Calculated properties

crystal, symmetry, case, functional, average volume per atom [A^3/atom]
CdZnSSe, R3m, -1.5% uniaxial strain along [0001], r2SCAN meta-GGA, 24
cubic Sc2RuNi, "Fm-3m, cubic", -, DFT (PBEsol), 16